Calculated properties

Task: estimate the DFT (r2SCAN) result for the Na₃TaS₄ (1 0 0) surface in I-42m (9.2-Å-thick slab).
Answer: surface energy σ 0.44 J m-2

Task: estimate the DFT (r2SCAN) result for MoWIn₂O₈ in P-1.
Answer: average volume per atom 12.2 Å³/atom

Q: What does DFT (r2SCAN) give for Cd substituting for Ca in Ca2PdZn4Si3 in P-4m2 (1 in 8)?
A: The density of electronic states g(E) within roughly 0.4 eV on either side of the Fermi level is 0.300 states/eV per atom.

Q: What does hybrid DFT (HSE06) give for titanium at the bismuth position (Ti_Bi) in BaCuBiTe₃ in P-1 (substitution level 1/6)?
A: The calculated largest spacing between adjacent energy levels near the Fermi level is 1.394 eV, the calculated E_gap (HOMO-LUMO) is 1.394 eV, the total spin moment per cell is 1 μB and the highest spin magnetic moment among all atomic sites is 0.989 μB.